First-principles data

Compound, Space group, Case, Functional, Remark, Result, experiment
titanium gallium nitride (Ti₃Ga₂N), "P4₁32, No. 213", "point defect C_N, 1 in every 4 substituted", hybrid DFT (HSE06), -, electronic density of states near the Fermi level (within about 0.4 eV) 0.556 states/eV per atom, -
AgInP₂Se₆, "P3̄1c, No. 163", "ultrathin sheet, number of layers: 2", r2SCAN+rVV10, -, conduction band minimum below the vacuum level 4.5 eV, -
lanthanum titanium antimonide (LaTiSb₂), "P4/nmm, No. 129", "(100) slab, slab thickness = 12.7 Å", DFT (r2SCAN), -, average nearest-neighbor distance 2.926 Å; film thickness measured between the outermost atomic centers 10.95 Å; minimum interatomic distance 2.665 Å, -
Ti5NbCN5, P3m1, "neutral N vacancy (site 5 of 5), 48-atom cell", DFT (LDA), "doubtful: the k-mesh, or the interpolation on it, may be too coarse", electronic density of states near the Fermi level (within about 0.4 eV) 0.402 states/eV per atom, -
Mg₆GaAl intermetallic, "P4/mmm, No. 123", "point defect Pb_Al, 1 in every 4 substituted", hybrid DFT (HSE06), -, substitutional energy -0.4 eV, -
Mg₃Sc₄Cu intermetallic, "P4/mmm, No. 123", "(110) slab, slab thickness = 11.5 Å", r2SCAN+D3(BJ), doubtful: it includes the strain energy of another functional's geometry, surface energy σ 1.4 J/m^2, -
lanthanum gold aluminum silicide (La₃AuAl₃Si₂), "P6̄2m, No. 189", "(101̄0) slab, slab thickness = 6.2 Å", DFT (r2SCAN), -, workfunction 2.4 eV, -
NbMoS2Se2, C2/m, "sheet, 1 layer", MS1, doubtful: it includes the strain energy of another functional's geometry, ΔHf -0.8 eV atom⁻¹, -
1T-SnSe2, P-3m1, "Te substituting for Se, 1 in 18", vdW-DF, -, calculated widest DOS gap near the Fermi level EF 0.604 eV; calculated energy gap between occupied and unoccupied states 0.604 eV, undoped SnSe2 (P-3m1): band gap 1.0 eV
SrRh₆Ge₃Si, "P6̄m2, No. 187", "neutral point defect Siᵢ, 33-atom host supercell", DFT (r2SCAN), -, electronic density of states near the Fermi level (within about 0.4 eV) 0.352 states/eV per atom, -
MnSb₄Se₇, "C2/m, No. 12", -, r2SCAN+rVV10, not the ground state, largest single-site spin moment (m_max) 4.500 μ_B, -
Rh₂PtIn intermetallic, "I4/mmm, No. 139", -, r2SCAN+SOC, -, electronic density of states near the Fermi level (within about 0.4 eV) 1.005 states/eV per atom, -
hafnium titanium nitride (Hf₂Ti₂N), "Cmmm, No. 65", -, DFT (r2SCAN), -, average Hf nearest-neighbor distance 2.231 Å, -
BaYb2NiO5, -, "(100) film, about 7 Å thick, with Pt for the outermost Ni", MGGAC, doubtful; 4f levels left out, ionization potential (IP) 2.6 eV, -
MgLuAlO4, R3m, "neutral O vacancy (next to 1 Al), 28-atom cell", DFT (r2SCAN), -, maximum host-atom displacement Δr_max 0.096 Å, -
strontium cobalt antimonide (SrCo₂Sb₂), "I4/mmm, No. 139", "(101) slab, slab thickness = 12.0 Å", HISS, -, electronic density of states near the Fermi level (within about 0.2 eV) 0.163 states/eV per atom; spin polarization ratio near the Fermi energy 40.85 %; largest single-site spin moment (m_max) 1.949 μ_B, -
nickel chloride (NiCl₂), "P6₃mc, No. 186", -, PBEsol+DMFT, -, largest long-lived d-shell local moment in the paramagnetic state 1.871 μ_B; maximum short-time (τ = 0) d-shell moment 1.904 μ_B, -
Hf₈C₃As₂N₃, "P3̄m1, No. 164", "point defect O_N (site 1 of 2), 11.1% O substitution", DFT (r2SCAN), -, electronic density of states near the Fermi level (within about 0.4 eV) 0.211 states/eV per atom, -
rutile VO₂, -, -, rMGGAC, "doubtful: the run may have ended in a false, metastable or unconverged electronic or spin state", electronic density of states near the Fermi level (within about 0.4 eV) 0.511 states/eV per atom; spin polarization ratio near the Fermi energy 99.92 %; largest single-site spin moment (m_max) 1.089 μ_B, -
tin selenide (SnSe), -, "thin (110)-oriented layer, approximately 8 Å thick", DFT (PBEsol), -, conduction band minimum below the vacuum level 3.9 eV, -
calcium vanadium boride (CaV₂B₆), "Immm, No. 71", -, MACE-MPA-0 (machine-learned potential), -, elastic Debye temperature θD 994.6 K, -
CaAlAsO, "P6₃mc, No. 186", -, DFT (PBEsol), -, CBM effective mass 0.31 m₀, -
cesium sodium lithium telluride (Cs₂NaLiTe₂), "P4̄m2, No. 115", "point defect Br_Te, 1 in every 8 substituted", SOGGA, -, substitutional energy 0.3 eV, -
ruthenium oxide (RuO₂), "C2/m, No. 12", "(001) slab, slab thickness = 10.8 Å", DFT (LDA), doubtful: it includes the strain energy of another functional's geometry, surface energy σ 1.3 J/m^2, -